Calculated properties

optB88-vdW gives La2Cu2S5 (space group P42/m) (remark: doubtful: it includes the strain energy of another functional's geometry) a heat of formation of -1.4 eV atom⁻¹.
B3PW91 gives RuIn<sub>3</sub> (space group P4<sub>2</sub>/mnm, tetragonal) (+1.5% (110) biaxial strain) a calculated E<sub>g</sub> (direct) of 1.396 eV.
rVV10 gives CH7F5N6O2S (space group P-1) (at 2 GPa) a min. optical phonon freq. at Γ (imag. as negative) of 50.17 cm^-1.
rev-vdW-DF2 predicts that PbSnO3 (space group C2/m) has a photon energy at which the absorption coefficient reaches 10 μm⁻¹ of 2.793 eV, a R(589 nm) of 21.80 %, an index of refraction n for 589 nm light of 2.750, an Im(ñ) at 589 nm of 0.062, an index of refraction n for 193 nm light of 2.181 and an Im(ñ) at 193 nm of 1.515.